{"compound": "Co8Ti", "space_group": "#139", "system": "-0.8% uniaxial strain along [001]", "method": "PBEsol", "total magnetic moment per atom [Bohr magnetons per atom]": 1.15}